Computed values

Q: What does r2SCAN on r2SCAN+rVV10 geometries give for one Ar atom in low-density SiO2 glass (at one cell's bottleneck, in a ring of 9 Si and 9 O atoms, centred 2.61 Å from the nearest atom of the undisturbed glass, closest contact Ar to O 2.83 Å) (remark: not checked against measurements; the glass is a bond-switching model)?
A: The barrier to permeation (highest point of the easiest path through the glass, relative to the free gas) is 0.25 eV and the barrier to diffusion (highest point of the easiest path through the glass, relative to the lowest site) is 0.33 eV.